Computed values

Cu3Sn in P63/mmc
functional: r²SCAN
number of 3d electrons per copper atom in filled states: 9.8
mean energy of the filled copper 3d states measured from the Fermi level: -3.32 eV
number of 5s electrons per tin atom in filled states: 1.6
mean energy of the filled tin 5s states measured from the Fermi level: -8.00 eV
number of 5p electrons per tin atom in filled states: 3.3
mean energy of the filled tin 5p states measured from the Fermi level: -3.93 eV

Cr₃Na₃SiS₈ in R3̄m, No. 166
functional: r²SCAN
number of 3d electrons per chromium atom in filled states: 4.7
occupied Cr 3d band centre relative to the VBM: -1.88 eV
number of 3p electrons per silicon atom in filled states: 2.2
number of 3p electrons per sulfur atom in filled states: 4.8
occupied S 3p band centre relative to the VBM: -2.59 eV

SrSb₂S₄ in Cmcm, No. 63
functional: r2SCAN+rVV10
number of 5s electrons per antimony atom in filled states: 1.9
occupied Sb 5s band centre relative to the VBM: -8.46 eV
number of 5p electrons per antimony atom in filled states: 2.3
number of 3p electrons per sulfur atom in filled states: 4.8
occupied S 3p band centre relative to the VBM: -3.03 eV

SnIn₃Ir in C2/m, No. 12
functional: r²SCAN
number of 5d electrons per iridium atom in filled states: 8.2
mean energy of the filled iridium 5d states measured from the Fermi level: -2.69 eV
number of 5s electrons per indium atom in filled states: 1.2
mean energy of the filled indium 5s states measured from the Fermi level: -5.10 eV
number of 5p electrons per indium atom in filled states: 1.8
mean energy of the filled indium 5p states measured from the Fermi level: -3.56 eV

DyH₂ in Fm3̄m, No. 225
functional: r²SCAN
number of 5d electrons per dysprosium atom in filled states: 2.1
mean energy of the filled dysprosium 5d states measured from the Fermi level: -3.20 eV
number of 1s electrons per hydrogen atom in filled states: 1.2
mean energy of the filled hydrogen 1s states measured from the Fermi level: -5.06 eV

CaNiAsH2 in P63/mmc
functional: r²SCAN
number of 1s electrons per hydrogen atom in filled states: 1.3
mean energy of the filled hydrogen 1s states measured from the Fermi level: -5.17 eV

Ac2RhSi3 in Fmmm
functional: r²SCAN
number of 6d electrons per actinium atom in filled states: 2.1
mean energy of the filled actinium 6d states measured from the Fermi level: -2.78 eV
number of 5f electrons per actinium atom in filled states: 0.4
mean energy of the filled actinium 5f states measured from the Fermi level: -2.91 eV
number of 4d electrons per rhodium atom in filled states: 8.4
mean energy of the filled rhodium 4d states measured from the Fermi level: -2.33 eV

C₆H₆N₂O₄S in P2₁, No. 4
functional: r2SCAN+rVV10
number of 2p electrons per carbon atom in filled states: 2.9
occupied C 2p band centre relative to the VBM: -4.11 eV
number of 1s electrons per hydrogen atom in filled states: 0.6
occupied H 1s band centre relative to the VBM: -5.63 eV
number of 2p electrons per oxygen atom in filled states: 4.6
occupied O 2p band centre relative to the VBM: -2.71 eV

Pa₂PbSe₆ in P3̄1m, No. 162
functional: r2SCAN+rVV10
number of 6s electrons per lead atom in filled states: 1.9
occupied Pb 6s band centre relative to the VBM: -7.62 eV
number of 6p electrons per lead atom in filled states: 1.5
number of 6d electrons per protactinium atom in filled states: 2.7
number of 5f electrons per protactinium atom in filled states: 1.6
occupied Pa 5f band centre relative to the VBM: -1.60 eV

CsOH·3H₂O in P2₁/c, No. 14
functional: r2SCAN+rVV10
number of 5p electrons per cesium atom in filled states: 6.0
occupied Cs 5p band centre relative to the VBM: -6.17 eV
number of 2p electrons per oxygen atom in filled states: 5.1
occupied O 2p band centre relative to the VBM: -2.61 eV
number of 1s electrons per hydrogen atom in filled states: 0.4
occupied H 1s band centre relative to the VBM: -5.99 eV

Mg₃As₂ in P4₂/nmc, No. 137
functional: r²SCAN
number of 4s electrons per arsenic atom in filled states: 1.8
occupied As 4s band centre relative to the VBM: -9.94 eV
number of 4p electrons per arsenic atom in filled states: 5.0
occupied As 4p band centre relative to the VBM: -1.75 eV

Tl2AgF8 in C2/m
functional: r²SCAN
number of 6s electrons per thallium atom in filled states: 0.6
occupied Tl 6s band centre relative to the VBM: -5.95 eV
number of 6p electrons per thallium atom in filled states: 0.5
occupied Tl 6p band centre relative to the VBM: -3.80 eV
number of 4d electrons per silver atom in filled states: 9.3
occupied Ag 4d band centre relative to the VBM: -2.18 eV

WNb₃Se₈ in Cm, No. 8
functional: r2SCAN+rVV10
number of 4d electrons per niobium atom in filled states: 4.1
number of 5d electrons per tungsten atom in filled states: 4.9
mean energy of the filled tungsten 5d states measured from the Fermi level: -2.80 eV
number of 4p electrons per selenium atom in filled states: 4.3
mean energy of the filled selenium 4p states measured from the Fermi level: -3.01 eV

AgHf₂ in I4/mmm, No. 139
functional: r²SCAN
number of 5d electrons per hafnium atom in filled states: 3.1
mean energy of the filled hafnium 5d states measured from the Fermi level: -1.76 eV
number of 4d electrons per silver atom in filled states: 9.7
mean energy of the filled silver 4d states measured from the Fermi level: -5.48 eV

Au₃NiHf₂ in P4mm, No. 99
functional: r²SCAN
number of 5d electrons per hafnium atom in filled states: 3.1
mean energy of the filled hafnium 5d states measured from the Fermi level: -3.24 eV
number of 3d electrons per nickel atom in filled states: 8.9
mean energy of the filled nickel 3d states measured from the Fermi level: -1.78 eV
number of 5d electrons per gold atom in filled states: 9.5
mean energy of the filled gold 5d states measured from the Fermi level: -5.64 eV

ordered Cs₀.₅Rb₀.₅InI₃ in R3, No. 146
functional: r2SCAN+rVV10
number of 5p electrons per cesium atom in filled states: 6.0
occupied Cs 5p band centre relative to the VBM: -8.55 eV
number of 4p electrons per rubidium atom in filled states: 6.0
occupied Rb 4p band centre relative to the VBM: -11.37 eV
number of 5s electrons per indium atom in filled states: 1.5
occupied In 5s band centre relative to the VBM: -4.39 eV

SbICl₄ in P1, No. 1
functional: r2SCAN+rVV10
number of 5s electrons per antimony atom in filled states: 1.8
occupied Sb 5s band centre relative to the VBM: -7.63 eV
number of 5p electrons per antimony atom in filled states: 2.1
number of 5p electrons per iodine atom in filled states: 4.7
occupied I 5p band centre relative to the VBM: -1.45 eV
number of 3p electrons per chlorine atom in filled states: 5.4

USrTl₂F₈ in Pmmm, No. 47
functional: r2SCAN+U
number of 5f electrons per uranium atom in filled states: 2.6
occupied U 5f band centre relative to the VBM: -1.09 eV
number of 2p electrons per fluorine atom in filled states: 5.6
occupied F 2p band centre relative to the VBM: -4.30 eV

ZnEuPH in P6₃mc, No. 186
functional: r²SCAN
number of 5d electrons per europium atom in filled states: 1.7
number of 4f electrons per europium atom in filled states: 6.9
mean energy of the filled europium 4f states measured from the Fermi level: -0.29 eV
number of 3d electrons per zinc atom in filled states: 9.9
mean energy of the filled zinc 3d states measured from the Fermi level: -8.09 eV
number of 3p electrons per phosphorus atom in filled states: 4.2

Fe₃TeO₈ in P2, No. 3
functional: r2SCAN+U
number of 3d electrons per iron atom in filled states: 5.6
occupied Fe 3d band centre relative to the VBM: -5.65 eV
number of 5s electrons per tellurium atom in filled states: 0.7
occupied Te 5s band centre relative to the VBM: -10.11 eV
number of 5p electrons per tellurium atom in filled states: 1.2
occupied Te 5p band centre relative to the VBM: -5.91 eV

In₄Ni₂YSr in Amm2, No. 38
functional: r²SCAN
number of 5p electrons per indium atom in filled states: 2.4
mean energy of the filled indium 5p states measured from the Fermi level: -2.68 eV

Fe₂HfSi₂ in I4/mmm, No. 139
functional: r²SCAN
number of 5d electrons per hafnium atom in filled states: 3.3
mean energy of the filled hafnium 5d states measured from the Fermi level: -3.06 eV
number of 3d electrons per iron atom in filled states: 6.8
mean energy of the filled iron 3d states measured from the Fermi level: -3.07 eV
number of 3p electrons per silicon atom in filled states: 3.1
mean energy of the filled silicon 3p states measured from the Fermi level: -4.38 eV

Cu₄La₅P₄O₄Cl₂ in I4/mmm, No. 139
functional: r²SCAN
number of 3p electrons per phosphorus atom in filled states: 3.9
mean energy of the filled phosphorus 3p states measured from the Fermi level: -3.53 eV
number of 2p electrons per oxygen atom in filled states: 4.7
mean energy of the filled oxygen 2p states measured from the Fermi level: -3.35 eV
number of 3p electrons per chlorine atom in filled states: 5.4
mean energy of the filled chlorine 3p states measured from the Fermi level: -4.11 eV

Bi₂InNa₃ in P2₁/c, No. 14
functional: r2SCAN+rVV10
number of 5s electrons per indium atom in filled states: 1.2
mean energy of the filled indium 5s states measured from the Fermi level: -5.65 eV
number of 5p electrons per indium atom in filled states: 2.0
number of 6s electrons per bismuth atom in filled states: 1.7
mean energy of the filled bismuth 6s states measured from the Fermi level: -10.60 eV
number of 6p electrons per bismuth atom in filled states: 4.1

InSBr in P3m1, No. 156
functional: r2SCAN+rVV10
number of 5s electrons per indium atom in filled states: 0.9
occupied In 5s band centre relative to the VBM: -5.37 eV
number of 5p electrons per indium atom in filled states: 1.5
number of 3p electrons per sulfur atom in filled states: 4.6
occupied S 3p band centre relative to the VBM: -1.49 eV
number of 4p electrons per bromine atom in filled states: 5.3

TiNiRuGa in F-43m
functional: r²SCAN
number of 3d electrons per titanium atom in filled states: 2.8
mean energy of the filled titanium 3d states measured from the Fermi level: -2.69 eV
number of 3d electrons per nickel atom in filled states: 8.8
mean energy of the filled nickel 3d states measured from the Fermi level: -2.73 eV
number of 4d electrons per ruthenium atom in filled states: 7.5
mean energy of the filled ruthenium 4d states measured from the Fermi level: -2.83 eV

Ti₃Zr₃Ge₂Si in P6̄2m, No. 189
functional: r²SCAN
number of 4p electrons per germanium atom in filled states: 3.2
mean energy of the filled germanium 4p states measured from the Fermi level: -2.60 eV
number of 3p electrons per silicon atom in filled states: 3.1
mean energy of the filled silicon 3p states measured from the Fermi level: -2.85 eV

Zn₁₂Ag₅Sr₂ in R3̄m, No. 166
functional: r²SCAN
number of 4d electrons per silver atom in filled states: 9.9
mean energy of the filled silver 4d states measured from the Fermi level: -5.27 eV
number of 3d electrons per zinc atom in filled states: 10
mean energy of the filled zinc 3d states measured from the Fermi level: -7.53 eV

Cu₂CaF₉ in P321, No. 150
functional: r²SCAN
number of 3d electrons per copper atom in filled states: 8.6
occupied Cu 3d band centre relative to the VBM: -3.58 eV
number of 2p electrons per fluorine atom in filled states: 5.6
occupied F 2p band centre relative to the VBM: -1.90 eV

KVO₈I₂ in P2₁/c, No. 14
functional: r²SCAN
number of 3p electrons per potassium atom in filled states: 6.0
occupied K 3p band centre relative to the VBM: -10.77 eV
number of 3d electrons per vanadium atom in filled states: 2.9
occupied V 3d band centre relative to the VBM: -2.89 eV
number of 5p electrons per iodine atom in filled states: 2.2
occupied I 5p band centre relative to the VBM: -4.90 eV

FeNi₂Ge in P4/mmm, No. 123
functional: r²SCAN
number of 3d electrons per nickel atom in filled states: 8.9
mean energy of the filled nickel 3d states measured from the Fermi level: -2.14 eV
number of 3d electrons per iron atom in filled states: 6.7
mean energy of the filled iron 3d states measured from the Fermi level: -3.24 eV
number of 4s electrons per germanium atom in filled states: 1.5
mean energy of the filled germanium 4s states measured from the Fermi level: -9.85 eV

PuAgNa₂I₆ in R3, No. 146
functional: r2SCAN+U
number of 4d electrons per silver atom in filled states: 10
occupied Ag 4d band centre relative to the VBM: -2.56 eV
number of 6d electrons per plutonium atom in filled states: 2.0
number of 5f electrons per plutonium atom in filled states: 5.3
occupied Pu 5f band centre relative to the VBM: -1.00 eV
number of 5p electrons per iodine atom in filled states: 5.4